{"formula": "RbLiFe2I8", "sg": "P-3", "xc": "r²SCAN+U+rVV10", "NN Fe–I separation [Å]": 2.55, "NN Li–I separation [Å]": 2.96, "NN Rb–I separation [Å]": 4.10}
{"formula": "CaFeCoGe2", "sg": "I-4m2", "xc": "r²SCAN", "NN Co–Ge separation [Å]": 2.38, "NN Fe–Ge separation [Å]": 2.38, "NN Ca–Ge separation [Å]": 3.12}
{"formula": "rubidium iron diphosphate", "sg": "P2_1/c", "xc": "r²SCAN+U", "NN P–O separation [Å]": 1.50, "NN Fe–O separation [Å]": 1.96, "NN Rb–O separation [Å]": 2.86}
{"formula": "CeCu3Cl8", "sg": "C2/m", "xc": "r²SCAN+rVV10", "NN Cu–Cl separation [Å]": 2.32, "NN Ce–Cl separation [Å]": 2.66}